Compound, Case, Method, Remark, Arrhenius activation energy of desorption of the gaseous product (250 °C) [eV], Log10 of the rate constant of desorption of the gaseous product in s⁻¹ (250 °C)
"methylated amorphous SiO2 (a model of SiOCH), with 2.8 Si-CH3 and 1.4 OH per nm²", "reaction O-H* + SiMe2(C2H4CF3)(NMe2) → O-SiMe2(C2H4CF3)* + HNMe2 (SiMe2(C2H4CF3)(NMe2) = (dimethylamino)dimethyl(3,3,3-trifluoropropyl)silane), 1.45 nm² cell, gas at 10 Pa", transition-state theory on ωB97M-V//r2SCAN+rVV10, not checked against measurements; one patch of a glass that a learned potential made; the slab may have a lower form, 0.26, 12.8